First-principles data

compound  space group  case  method  remark  result  measured
orthorhombic NiCuO2  Pmmm  +1% [010] uniaxial strain  vdW-DF-C09  -  calculated E_g 0.0 eV  NiCuO2 (phase not stated): band gap = 2.4 eV (sol-gel film on p-Si)
rhombohedral CdPb6STe6  R3m  (0001) in-plane biaxial strain of +1%, no out-of-plane cell relaxation  GGA-PBEsol  -  ΔE vs. the undeformed cell 1.944 meV/atom; direction-averaged in-plane stress σ_ip (positive for tension) 1.027 GPa  -
trigonal Zn3Al3Si2TaO14  P321  -  r²SCAN  -  mean atomic volume 11 A^3/atom  -
MgPbZn2Se2S2  Cm  -  HISS+SOC  -  mean atomic volume 23 A^3/atom  -
tetragonal Ga2Cd  I4/mmm  lattice parameters set to InGa2 values  HSE  doubtful: it relaxed to a cell whose proportions differ from the given one's by over 8%  electronic DOS in a window of about ±0.2 eV centered on the Fermi energy 0.390 states/eV per atom; average v_F 11.79 10⁵ m/s; modulus of rigidity (Hill average) 5.69 GPa; Hill Young's modulus E_H 16.21 GPa; elastic constant C11 43.86 GPa; elastic constant C12 22.78 GPa  -
monoclinic SnTa2O6  C2/c  (010) in-plane biaxial strain of -4.5%, no out-of-plane cell relaxation  HSE  -  calculated lowest direct bandgap 2.795 eV; hole effective mass (harmonic mean over directions) 0.877 m_0; direction-averaged in-plane stress σ_ip (positive for tension) -14.99 GPa  -
orthorhombic CaB2O4  Cccm  -  DFT-LDA  -  heat of formation -3.0 eV/atom  CaB2O4 (Pbcn): formation enthalpy = -2027.1 kJ/mol, or -3.0014 eV/atom (298 K)
TiGe2O6  P-31m  -  TASK  doubtful  effective mass of electrons 1.57 m_0  -